Task: estimate the SevenNet-l3i5+D3(BJ) (machine-learned potential) result for La3HF2Cl6 [#8].
Answer: polycrystalline shear modulus in the Voigt-Reuss-Hill approximation 15.19 GPa, isotropic Young's modulus in the Voigt–Reuss–Hill (VRH) scheme 39.25 GPa, frequency of the highest optical mode at Γ in the computed cell 1251 cm^-1, mixing energy relative to LaHCl2 and LaFCl2 in the R3m structure -0.999 meV/atom and Voigt-Reuss-Hill Poisson ratio ν_VRH 0.292